Computed values

amorphous InGaZnO4 (cooled at 3 K/ps), In atom (bonded to 6 O; 2.89 Å from the defect) at interstitial H (charge -1; as a hydroxyl; nearest metals In at 2.5 Å, Zn at 2.6 Å, In at 2.6 Å, Ga at 2.8 Å and Zn at 2.8 Å) by r2SCAN (remark: not checked against measurements; a learned potential made the glass; it may ionize in a larger cell; metals trap two of the electrons, and in HSE06 such forms are almost never as stable as charge +1; without the cell's charged background, about 0.2 eV higher per unit of positive charge; with the core hole its sign may differ) -> In 1s XPS binding energy shift (initial-state approximation) referenced to the mean of all In sites in the defect-free film -0.36 eV, In 1s binding energy shift in the initial-state approximation, relative to the same atom without the defect -0.12 eV